DFT results

[DFT (PBEsol)] Ca-Ni-Ga-Al compound Ca2NiGa3Al4 (P-4m2, #115) (remark: doubtful: the cell is unstable against strain in DFT): elastic constant C11 = 99.77 GPa, elastic constant C12 = 51.72 GPa, elastic constant C13 = 51.26 GPa, elastic constant C33 = 132.8 GPa, elastic constant C44 = -236.6 GPa